Calculated properties

Calculations on monoclinic InB5N6 in Cm with PET-MAD-S 1.6 (machine-learned potential) (remark: doubtful: it includes the strain energy of another functional's geometry) yield an E_form of -0.94 eV/atom. Calculations on AgCuBr2 in P3m1 (+1.5% biaxial strain in the (0001) plane) with GFN1-xTB (tight binding) yield an electron effective mass of 0.52 m_0. With GGA-PBEsol, we obtain for monoclinic ScYN2 in C2/m (+1.6% strain along the [100] axis, no transverse cell relaxation) a lowest optical phonon frequency at Γ (imaginary shown as negative) of 101.7 cm-1. Calculations on trigonal CuAl2 in P-3m1 (+1% biaxial strain parallel to (0001)) with EAM (force field) yield an elastic strain energy of 2.149 meV per atom and a ⟨σ∥⟩ (tension positive) of 2.408 GPa. Calculations on monoclinic ordered Hf0.5Zr0.5N in C2/m with GGA-PBEsol yield an electronic DOS in a window of about ±0.2 eV centered on the Fermi energy of 0.249 states/eV per atom. Calculations on Zn4TeSe3 in P-43m with Stillinger-Weber (force field) yield a longitudinal wave speed cL in a polycrystal of 4.658 km/s, a speed of sound (shear waves, polycrystal) of 2.479 km/s and a Debye temperature (elastic) of 284.7 K. With HSE, we obtain for rhombohedral Al2GaInP4 in R3m (-1% biaxial strain parallel to (0001)) a calculated energy band gap of 1.82 eV. Calculations on delafossite InAgO2 in R-3m (-1% biaxial strain parallel to (0001)) with GGA-PBEsol yield a calculated energy band gap of 0.26 eV. Experimentally, unstrained InAgO2 (α, delafossite, R-3m) has a band gap of 1.9 eV.